Simulation summary

At the r2SCAN+D3(BJ)-ATM level, Fr₂K₂OI₂ in I4/mmm shows a calculated electronic band gap of 1.64 eV.